Formula & Space group & Functional & Remark & Result & expt. \\
\hline
FeRh2Cd & P4/mmm & DFT-r2SCAN & - & largest atomic moment 3.42 μB; magnetisation 0.91 T; size of the spin polarisation at Fermi level 26 %; lead of parallel spins over the best other order 85 meV per magnetic atom & - \\
clinopyroxene MgFeSi2O6 & C2/c & DFT-r2SCAN & the magnetic order is undecided & largest atomic moment 3.45 μB; magnetisation 0.46 T; lead of parallel spins over the best other order -3 meV per magnetic atom & - \\
WIn15Sb8P8 & C2 & r²SCAN+rVV10 & - & largest atomic moment 0.55 μB; magnetisation 0.00 T; size of the spin polarisation at Fermi level 0.00 %; lead of parallel spins over the best other order -4 meV per magnetic atom & - \\
Ca8La8CuCo7Nb8O48 & P1 & r²SCAN+U & - & largest atomic moment 2.61 μB; magnetisation 0.02 T; lead of parallel spins over the best other order -7 meV per magnetic atom & - \\
ZnMnCl4 & Cmcm & r²SCAN+U+rVV10 & - & largest atomic moment 4.46 μB; magnetisation 0.00 T; lead of parallel spins over the best other order -2 meV per magnetic atom & - \\
V2AlB6 & P6/mmm & DFT-r2SCAN & - & largest atomic moment 0.89 μB; magnetisation 0.00 T; size of the spin polarisation at Fermi level 0.00 %; lead of parallel spins over the best other order -48 meV per magnetic atom & - \\
Be7NiAl8Si8N24 & P1 & DFT-r2SCAN & the magnetic order is undecided & largest atomic moment 1.45 μB; magnetisation 0.05 T; lead of parallel spins over the best other order 0.0 meV per magnetic atom & - \\
Mg2MnSbO6 & P1 & r²SCAN+U & - & largest atomic moment 3.35 μB; magnetisation 0.00 T; lead of parallel spins over the best other order -2 meV per magnetic atom & - \\
Fe3Al & Fm-3m & DFT-r2SCAN & - & largest atomic moment 2.64 μB; magnetisation 1.79 T; size of the spin polarisation at Fermi level 71 %; lead of parallel spins over the best other order 121 meV per magnetic atom & ordered moment = 2.14 μB (D03, for Fe, the other Fe site, not Fe1), saturation magnetisation = 1.1 T (293 K) \\
Tb2NiMnO6 & P21/c & r²SCAN+U & 4f moments left out & largest atomic moment 2.71 μB; magnetisation 0.53 T; lead of parallel spins over the best other order 15 meV per magnetic atom & - \\
BaBi3Fe3TiO12 & P1 & DFT-r2SCAN & the magnetic order is undecided & largest atomic moment 3.66 μB; magnetisation 0.22 T; lead of parallel spins over the best other order -153 meV per magnetic atom & - \\
TaFe & R-3m & DFT-r2SCAN & - & largest atomic moment 2.61 μB; magnetisation 0.00 T; size of the spin polarisation at Fermi level 0.00 %; lead of parallel spins over the best other order -29 meV per magnetic atom & - \\
Fe5B2 & Cmmm & DFT-r2SCAN & - & largest atomic moment 2.83 μB; magnetisation 2.09 T; size of the spin polarisation at Fermi level 10 %; lead of parallel spins over the best other order 33 meV per magnetic atom & - \\
Y16WMo15O48 & P-1 & r²SCAN+U & - & largest atomic moment 1.67 μB; magnetisation 0.00 T; lead of parallel spins over the best other order -61 meV per magnetic atom & - \\
Li2CoSnO4 & P2/m & DFT-HSE06 & - & largest atomic moment 2.62 μB; magnetisation 0.00 T; lead of parallel spins over the best other order -2 meV per magnetic atom & - \\
Hf4N3 & R3m & OFR2 & the magnetic order is undecided & largest atomic moment 0.09 μB; magnetisation 0.08 T; size of the spin polarisation at Fermi level 46 % & - \\
K3Zn2O4 & C2/c & DFT-r2SCAN & - & largest atomic moment 0.21 μB; magnetisation 0.08 T; size of the spin polarisation at Fermi level 99 %; lead of parallel spins over the best other order 4 meV per magnetic atom & - \\
polydymite (Ni3S4) & - & DFT-r2SCAN & - & largest atomic moment 0.52 μB; magnetisation 0.03 T; size of the spin polarisation at Fermi level 61 % & - \\
Ti15WS32 & R-3m & r²SCANh & - & largest atomic moment 0.82 μB; magnetisation 0.02 T & - \\
MnSc24Se24S23 & P1 & DFT-r2SCAN & the magnetic order is undecided & largest atomic moment 4.15 μB; magnetisation 0.04 T; lead of parallel spins over the best other order -1 meV per magnetic atom & - \\
Ga4Cr2O9 & P-3c1 & r²SCAN+U & - & largest atomic moment 2.42 μB; magnetisation 0.00 T; lead of parallel spins over the best other order -19.8 meV per magnetic atom & - \\
Ti13Pb3 & Pmm2 & DFT-r2SCAN & the magnetic order is undecided & largest atomic moment 1.06 μB; magnetisation 0.00 T; size of the spin polarisation at Fermi level 0.00 % & - \\
CsCeCuTe4 & P4/nmm & r²SCAN+rVV10 & - & largest atomic moment 1.01 μB; magnetisation 0.00 T; size of the spin polarisation at Fermi level 0.00 %; lead of parallel spins over the best other order -9 meV per magnetic atom & - \\
NiMo17N36 & R3m & DFT-r2SCAN & - & largest atomic moment 1.50 μB; magnetisation 0.00 T; lead of parallel spins over the best other order -4 meV per magnetic atom & - \\
Lu12MnTa3O28 & C2 & DFT-r2SCAN & the magnetic order is undecided & largest atomic moment 2.04 μB; magnetisation 0.04 T; lead of parallel spins over the best other order 0.0 meV per magnetic atom & - \\
RbCeCuTe4 & P4/nmm & r²SCAN+rVV10 & - & largest atomic moment 1.00 μB; magnetisation 0.05 T; size of the spin polarisation at Fermi level 8 %; lead of parallel spins over the best other order 5 meV per magnetic atom & - \\
CaMg28HgCr2O32 & Fmmm & DFT-HSE06 & the magnetic order is undecided & largest atomic moment 3.03 μB; magnetisation 0.00 T; lead of parallel spins over the best other order -9 meV per magnetic atom & - \\
LiMn4N4 & I4/m & DFT-r2SCAN & - & largest atomic moment 2.71 μB; magnetisation 0.00 T; size of the spin polarisation at Fermi level 0.00 %; lead of parallel spins over the best other order -284 meV per magnetic atom & - \\
Ni3Mo2O8(TeO3) & C2/m & r²SCAN+U & - & largest atomic moment 1.70 μB; magnetisation 0.00 T; lead of parallel spins over the best other order -2 meV per magnetic atom & - \\
Ba7ScTa16O48 & P-31m & r²SCANh & the magnetic order is undecided & largest atomic moment 0.72 μB; magnetisation 0.01 T & - \\
Mn2Al13 & P-1 & DFT-r2SCAN & - & largest atomic moment 2.23 μB; magnetisation 0.00 T; size of the spin polarisation at Fermi level 0.00 %; lead of parallel spins over the best other order -57 meV per magnetic atom & - \\
Ni3Zn & P63/mmc & DFT-r2SCAN & - & largest atomic moment 0.56 μB; magnetisation 0.40 T; size of the spin polarisation at Fermi level 61 %; lead of parallel spins over the best other order 24 meV per magnetic atom & - \\